Calculated properties

- Re on Al(100) in pseudomorphic registry: PBEsol (remark: the same calculation in r2SCAN+rVV10 missed its lab check on wetting) energy per atom to add ML 1, referenced to strain-free bulk metal (negative if wetting) 1.68 eV, ΔE per atom for adding monolayer 2 from unstrained bulk metal -0.45 eV, ΔE per atom for adding monolayer 3 from unstrained bulk metal 0.32 eV, change in surface energy on adding the first monolayer, relative to the bulk metal 3.34 J/m², energy released per atom on forming the first monolayer from free gas-phase atoms (positive if exothermic) 7.10 eV, energy per atom to bury the first monolayer beneath the top substrate layer -1.39 eV
- pseudomorphic Rh on W(100): PBEsol (remark: the same calculation in r2SCAN+rVV10 missed its lab check on wetting) energy per atom to add ML 1, referenced to strain-free bulk metal (negative if wetting) -1.22 eV, ΔE per atom for adding monolayer 2 from unstrained bulk metal 0.39 eV, ΔE per atom for adding monolayer 3 from unstrained bulk metal 0.30 eV, change in surface energy on adding the first monolayer, relative to the bulk metal -1.96 J/m², energy released per atom on forming the first monolayer from free gas-phase atoms (positive if exothermic) 7.89 eV, energy per atom to bury the first monolayer beneath the top substrate layer 1.71 eV
- Ag on Ti(0001) in pseudomorphic registry: PBEsol (remark: the same calculation in r2SCAN+rVV10 missed its lab check on wetting; the slab's magnetism may be an artefact) energy per atom to add ML 1, referenced to strain-free bulk metal (negative if wetting) -0.49 eV, ΔE per atom for adding monolayer 2 from unstrained bulk metal -0.03 eV, ΔE per atom for adding monolayer 3 from unstrained bulk metal 0.06 eV, change in surface energy on adding the first monolayer, relative to the bulk metal -1.07 J/m², energy released per atom on forming the first monolayer from free gas-phase atoms (positive if exothermic) 3.57 eV, energy per atom to bury the first monolayer beneath the top substrate layer 0.84 eV
- pseudomorphic Rh on Ag(100): RPBE (remark: the same calculation in r2SCAN+rVV10 missed its lab check on wetting) energy per atom to add ML 1, referenced to strain-free bulk metal (negative if wetting) 1.34 eV, ΔE per atom for adding monolayer 2 from unstrained bulk metal -0.09 eV, ΔE per atom for adding monolayer 3 from unstrained bulk metal 0.18 eV, change in surface energy on adding the first monolayer, relative to the bulk metal 2.43 J/m², energy released per atom on forming the first monolayer from free gas-phase atoms (positive if exothermic) 3.64 eV, energy per atom to bury the first monolayer beneath the top substrate layer -0.60 eV
- Zn on Zr(0001) in pseudomorphic registry: PBEsol (remark: the same calculation in r2SCAN+rVV10 missed its lab check on wetting) energy per atom to add ML 1, referenced to strain-free bulk metal (negative if wetting) -0.21 eV, ΔE per atom for adding monolayer 2 from unstrained bulk metal 0.04 eV, ΔE per atom for adding monolayer 3 from unstrained bulk metal 0.05 eV, change in surface energy on adding the first monolayer, relative to the bulk metal -0.38 J/m², energy released per atom on forming the first monolayer from free gas-phase atoms (positive if exothermic) 1.79 eV, energy per atom to bury the first monolayer beneath the top substrate layer 0.27 eV
- Mo grown pseudomorphically on the clean TaC(100) surface: rev-vdW-DF2 (remark: the same calculation in r2SCAN+rVV10 missed its lab check on wetting) energy per atom to add ML 1, referenced to strain-free bulk metal (negative if wetting) 1.30 eV, ΔE per atom for adding monolayer 2 from unstrained bulk metal -0.42 eV, ΔE per atom for adding monolayer 3 from unstrained bulk metal 0.22 eV, change in surface energy on adding the first monolayer, relative to the bulk metal 2.10 J/m², energy released per atom on forming the first monolayer from free gas-phase atoms (positive if exothermic) 5.46 eV
- pseudomorphic Os on monolayer h-BN: r²SCAN+rVV10 (remark: this method missed its lab check on wetting) energy per atom to add ML 1, referenced to strain-free bulk metal (negative if wetting) 2.63 eV, ΔE per atom for adding monolayer 2 from unstrained bulk metal 0.57 eV, ΔE per atom for adding monolayer 3 from unstrained bulk metal 0.97 eV, change in surface energy on adding the first monolayer, relative to the bulk metal 7.78 J/m², energy released per atom on forming the first monolayer from free gas-phase atoms (positive if exothermic) 5.94 eV
- Ir on Ag(111) in pseudomorphic registry: RPBE (remark: the same calculation in r2SCAN+rVV10 missed its lab check on wetting) energy per atom to add ML 1, referenced to strain-free bulk metal (negative if wetting) 1.54 eV, ΔE per atom for adding monolayer 2 from unstrained bulk metal 0.25 eV, ΔE per atom for adding monolayer 3 from unstrained bulk metal 0.25 eV, change in surface energy on adding the first monolayer, relative to the bulk metal 3.22 J/m², energy released per atom on forming the first monolayer from free gas-phase atoms (positive if exothermic) 4.99 eV, energy per atom to bury the first monolayer beneath the top substrate layer -0.42 eV
- Fe on Cu(110) in pseudomorphic registry: rev-vdW-DF2 (remark: the same calculation in r2SCAN+rVV10 missed its lab check on wetting) energy per atom to add ML 1, referenced to strain-free bulk metal (negative if wetting) 0.88 eV, ΔE per atom for adding monolayer 2 from unstrained bulk metal 0.01 eV, ΔE per atom for adding monolayer 3 from unstrained bulk metal 0.12 eV, change in surface energy on adding the first monolayer, relative to the bulk metal 1.53 J/m², energy released per atom on forming the first monolayer from free gas-phase atoms (positive if exothermic) 4.15 eV, energy per atom to bury the first monolayer beneath the top substrate layer -0.32 eV
- pseudomorphic Zr on TiN(111), with a full layer of O in the places of the next N: r²SCAN+rVV10 (remark: this method missed its lab check on wetting; an idealized termination) energy per atom to add ML 1, referenced to strain-free bulk metal (negative if wetting) 0.41 eV, ΔE per atom for adding monolayer 2 from unstrained bulk metal -0.12 eV, ΔE per atom for adding monolayer 3 from unstrained bulk metal 0.20 eV, change in surface energy on adding the first monolayer, relative to the bulk metal 0.85 J/m², energy released per atom on forming the first monolayer from free gas-phase atoms (positive if exothermic) 5.55 eV
- Os grown pseudomorphically on the clean MgO(100) surface: PBEsol (remark: the same calculation in r2SCAN+rVV10 missed its lab check on wetting) energy per atom to add ML 1, referenced to strain-free bulk metal (negative if wetting) 4.47 eV, ΔE per atom for adding monolayer 2 from unstrained bulk metal -1.04 eV, ΔE per atom for adding monolayer 3 from unstrained bulk metal 1.23 eV, change in surface energy on adding the first monolayer, relative to the bulk metal 8.14 J/m², energy released per atom on forming the first monolayer from free gas-phase atoms (positive if exothermic) 4.99 eV
- Ir on W(110) in pseudomorphic registry: PBEsol (remark: the same calculation in r2SCAN+rVV10 missed its lab check on wetting) energy per atom to add ML 1, referenced to strain-free bulk metal (negative if wetting) -0.54 eV, ΔE per atom for adding monolayer 2 from unstrained bulk metal 0.58 eV, ΔE per atom for adding monolayer 3 from unstrained bulk metal 0.29 eV, change in surface energy on adding the first monolayer, relative to the bulk metal -1.23 J/m², energy released per atom on forming the first monolayer from free gas-phase atoms (positive if exothermic) 8.92 eV, energy per atom to bury the first monolayer beneath the top substrate layer 0.63 eV